compound & space group & observed & theory & remark & magnetic moment per atom [μB/atom] \\
\hline
Y2O4 & C2/m & - & PBEsol & - & 0.0 \\
HgTi & P4/mmm & - & r2SCAN & - & 0.0 \\
Ca3CrN3 & Cmcm & - & r2SCAN & - & 0.0 \\
Mn3Nb6O11 & P-3m1 & - & r2SCAN+U & the magnetic order is undecided & 0.0 \\
Nb3VO8 & Cm & - & HSE06 & - & 0.0 \\
Fe7Nb6 & R-3m & - & PBEsol & the magnetic order is undecided & 0.0 \\
NiGeB2O6 & R-3 & - & r2SCAN+U & the magnetic order is undecided & 0.2 \\
CuNb2Si2 & P4/mbm & - & r2SCAN+rVV10 & - & 0.0 \\
LiSiBO4 & I-4 & - & r2SCANh & - & 0.0 \\
RuMnAs4 & P2/m & - & r2SCAN & - & 0.0 \\
Bi2FeO6 & C2 & - & r2SCAN & - & 0.0 \\
Sr4BaO5 & C2/m & - & r2SCAN+rVV10 & - & 0.0 \\
Ir6Zr2B & Fm-3m & - & r2SCAN & - & 0.0 \\
HgK2Se2 & I4/mmm & - & r2SCAN & - & 0.0 \\
Ra3Ga2O5F2 & I4/mmm & - & r2SCAN & - & 0.0 \\
GaLi5F8 & Cmmm & - & r2SCAN & - & 0.0 \\
ZnMgSi2P4 & I-4 & - & r2SCAN & - & 0.0 \\
SrCsPO4 & P21/m & - & r2SCAN & - & 0.0 \\
Hg3Eu & P63/mmc & - & r2SCAN & - & 0.0 \\
V5Ge4 & Pnma & - & r2SCAN & - & 0.0 \\
Y6LiS8 & Fm-3m & - & r2SCAN & - & 0.0 \\
potassium aurate & Pmmm & - & r2SCAN & - & 0.0 \\
ScV3O9 & C2/c & - & r2SCAN+U & - & 0.0 \\
AgGaTe2 & I-42d & - & PBEsol & - & 0.0 \\
V3N2 & R-3c & - & r2SCAN & - & 0.0 \\
hexagonal iron germanide & - & FeGe (B20, P213): saturation moment per atom 0.5 μB (bulk, field-saturated helimagnet) & r2SCAN & the magnetic order is undecided & 0.0 \\
SrBa3N2F2 & Cm & - & r2SCAN & - & 0.0 \\
Al3AgAs2Te2 & P-4m2 & - & r2SCAN & - & 0.0 \\
rhombohedral BFO & - & BiFeO3 (perovskite): saturation moment per atom 0.01 μB (in a saturating field, 5 K, weak ferromagnetism of canted antiferromagnet, epitaxial film, SQUID magnetometry) & r2SCAN & - & 0.0 \\
ScCa2SbO6 & P21/c & - & r2SCAN & - & 0.0 \\
MgTi3N & Pm-3m & - & r2SCAN & - & 0.0 \\
In4CdSb4S & R3m & - & r2SCAN+rVV10 & - & 0.0 \\